First-principles data

monoclinic Si6CGe5 in #5
functional: GFN1-xTB (tight binding)
calculated highest occupied to lowest unoccupied eigenvalue gap: 0.025 eV